compound & symmetry & system & functional & result \\
\hline
ZrSnS₄ & - & two-dimensional structure, +3% in-plane uniaxial strain perpendicular to the shortest lattice vector & PET-MAD-S 1.6+D3(BJ) (machine-learned potential) & strain energy 6.181 meV atom⁻¹; in-plane uniaxial stress (+ tensile, − compressive) 1.708 N/m \\
Al₂PSb & P4̄m2, tetragonal & [100] axis strained uniaxially by +2.4% & PBE & strain energy 4.087 meV atom⁻¹; uniaxial stress σ (positive in tension) 2.206 GPa \\
Zr₃HfO₈ & Amm2, orthorhombic & ε = -3% along [100], all other strain components zero & SevenNet-0 (machine-learned potential) & strain energy 11.12 meV atom⁻¹; uniaxial stress σ (positive in tension) -10.46 GPa \\
h-BN & P6₃/mmc, hexagonal & [0001] axis strained uniaxially by +3% & rev-vdW-DF2 & strain energy 0.555 meV atom⁻¹; uniaxial stress σ (positive in tension) 0.899 GPa \\
GaAlAs₂ & Cm, monoclinic & biaxial ε∥ = -0.8%, (100) plane & PET-MAD-S 1.6 (machine-learned potential) & strain energy 1.443 meV atom⁻¹; half-trace of the in-plane stress tensor (compression negative) -1.292 GPa \\
Sb₂SSeI₂ & P2₁/m, monoclinic & [001] axis strained uniaxially by -2.4% & PBE+D3(BJ) & strain energy 1.452 meV atom⁻¹; uniaxial stress σ (positive in tension) -0.653 GPa \\
ZrTiO₄ & I4̄m2, tetragonal & biaxial ε∥ = +4.5%, (001) plane & WC & strain energy 41.53 meV atom⁻¹; half-trace of the in-plane stress tensor (compression negative) 11.53 GPa \\
GaAlAsSb & Pmm2, orthorhombic & ε = +2% along [100], all other strain components zero & PBE & strain energy 3.326 meV atom⁻¹; uniaxial stress σ (positive in tension) 2.044 GPa \\
AgCuGa₂Se₄ & I4̄, tetragonal & biaxial ε∥ = +2%, (001) plane & PET-MAD-S 1.6 (machine-learned potential) & strain energy 3.461 meV atom⁻¹; half-trace of the in-plane stress tensor (compression negative) 1.181 GPa \\
Zn2InAlO5 & P63/mmc & -1% biaxial strain in the (0001) plane & LDA & strain energy 2.353 meV atom⁻¹; half-trace of the in-plane stress tensor (compression negative) -3.147 GPa \\
GeSi₃O₈ & C2, monoclinic & [010] axis strained uniaxially by +1.6% & MACE-MPA-0 (machine-learned potential) & strain energy 0.616 meV atom⁻¹; uniaxial stress σ (positive in tension) 0.793 GPa \\
LiTiWO5 & Amm2 & +1.5% uniaxial strain along [001] & PBEsol & strain energy 0.792 meV atom⁻¹; uniaxial stress σ (positive in tension) 1.849 GPa \\